amorphous SiCN:H dielectric whose H atomic fraction is 21% (represented by Si46N32C26H28), reaction Si-C + NH3 → Si-NH2 + H-C of one molecule with one Si-C bond, at one 1.9 Å bond picked as typical, with the attacked Si bonded to 2 N and 2 C, and the leaving C to 2 H and 2 Si at angles of 107°, 110° and 112° to the bond by rev-vdW-DF2 on r²SCAN+rVV10 geometries (remark: not checked against measurements; the glass is a bond-switching model; other bonds change too; this glass's gap and easiest reactions may be those of defects) -> pre-reaction complex (PRC) formation energy from the free gas molecule and the empty glass host 1.80 eV
surface-bound CCHCHCHCHC on silicon-terminated Mo5Si3(110) by r²SCAN+rVV10//rev-vdW-DF2 (remark: the same calculation in rev-vdW-DF2 missed its lab check) -> ΔE_form (ref. CH4(g) and H2(g)) 7.47 eV